{"compound": "MnFeNi2B3", "space_group": "Pnma, #62", "method": "r2SCAN", "largest atomic moment [μB]": 2.41, "magnetisation [T]": 0.89, "size of the spin polarisation at Fermi level [%]": 42, "lead of parallel spins over the best other order [meV per magnetic atom]": 6.8}
{"compound": "YGaH2", "space_group": "Cmcm, #63", "method": "r²SCAN+rVV10, from the Fermi surface", "mean plasma frequency [eV]": 4.49}